[HSE06] SrCd6ZnAg3 (space group Amm2), at 6 GPa: density of states within about 0.4 eV of the Fermi level = 0.337 states/eV per atom
[SevenNet-0 (machine-learned potential)] Be3ZnS2Te2 (space group P3m1) (remark: without LO-TO splitting): highest zone-center phonon frequency = 536 cm⁻¹